Task: estimate the r²SCAN + transition-state theory with r²SCAN vibrations result for orthorhombic hafnium silicide (HfSi) (Pnma, orthorhombic) (Hf-rich by 0.2 at.%) (remark: this method missed its lab check on diffusion in compounds; a lower path may exist).
Answer: Ea(Df.u., ∥ b, 300 °C) for net transport of whole formula units, non-tracer 1.93 eV, log10 of the mass-transport (not tracer) diffusion coefficient of whole formula units in cm²/s at 100 °C along the b axis -31.6, log10 of the mass-transport (not tracer) diffusion coefficient of whole formula units in cm²/s at 300 °C along the b axis -22.4, log10 of the mass-transport (not tracer) diffusion coefficient of whole formula units in cm²/s at 400 °C along the b axis -19.9, Arrhenius prefactor for net mass transport of formula units along [010], non-tracer diffusivity 3e-06 cm²/s and b-axis activation volume for net diffusive transport of whole formula units (not tracer diffusion) 0.23 atomic volumes